{"formula": "scandium sesquiselenide (Sc2Se3)", "sg": "Immm, no. 71", "xc": "PBEsol", "theoretical band gap [eV]": 0.42, "measured": "Sc2Se3 (Fddd): band gap = 2.13 eV"}
{"formula": "ScAlN2", "sg": "Pmc21", "case": "+1.5% uniaxial strain along [010]", "xc": "TM", "energy relative to the unstrained cell [meV/atom]": 1.190, "uniaxial stress, positive in tension [GPa]": 2.009}
{"formula": "WCu6Sn", "sg": "P4/mmm", "xc": "HSE06", "theoretical band gap [eV]": 0.00}
{"formula": "ZrO2", "sg": "P42/nmc", "case": "+2% biaxial strain in the (100) plane, other dimensions held", "xc": "vdW-DF", "theoretical band gap [eV]": 3.98, "measured": "unstrained ZrO2 (tetragonal, P42/nmc): band gap = 5.8 eV"}
{"formula": "Mg2BiS", "sg": "R-3m", "xc": "r2SCAN", "lattice constant a [Å]": 3.796, "lattice constant c [Å]": 21.35, "density [g/cm³]": 5.415, "mean distance to the nearest neighbour [Å]": 2.736}
{"formula": "Cs2NaAsCl6", "sg": "Fm-3m, no. 225", "xc": "r2SCAN", "theoretical band gap [eV]": 3.36}
{"formula": "Ti2Ir3RhSn2", "sg": "C222, no. 21", "xc": "r2SCAN+SOC", "formation energy [eV per atom]": -0.67}
{"formula": "Au3Hg2In3Te8", "sg": "P-4, no. 81", "xc": "PBEsol", "formation energy [eV per atom]": -0.16}
{"formula": "CaZnSSe", "sg": "P-4m2, no. 115", "xc": "r2SCAN+D4", "volume [Å³ per atom]": 26.3}
{"formula": "AgInGa4Te3SSe4", "sg": "Cm, no. 8", "xc": "r2SCAN+D4", "mean electron effective mass [electron masses]": 0.14}
{"formula": "ReO3-type calcium zirconium hexafluoride", "case": "+2.4% biaxial strain in the (001) plane", "xc": "PBEsol", "energy relative to the unstrained cell [meV/atom]": 10.12, "mean in-plane stress, positive in tension [GPa]": 3.224}
{"formula": "Al3As2Sb", "sg": "Imm2", "xc": "N12", "volume [Å³ per atom]": 24.2}